Computed values

Calculations on SiH₂Cl/Ru(0001) with rev-vdW-DF2 (remark: some starts fell apart, so it may be short-lived) yield a shortest Si-Ru distance (adsorbate Si, surface Ru) of 2.33 Å, a shortest H-Ru distance (adsorbate H, surface Ru) of 1.69 Å, a Si–H bond length in the adsorbate of 1.86 Å and a Si–Cl bond length in the adsorbate of 2.06 Å. Calculations on SiHF adsorbed on Ru/Si-terminated CsCl-type RuSi(110) with rev-vdW-DF2 yield a shortest Si-Ru distance (adsorbate Si, surface Ru) of 2.44 Å, a shortest silicon-silicon bond from adsorbate to surface of 2.87 Å, a F–Si bond length in the adsorbate of 1.63 Å and a Si–H bond length in the adsorbate of 1.50 Å.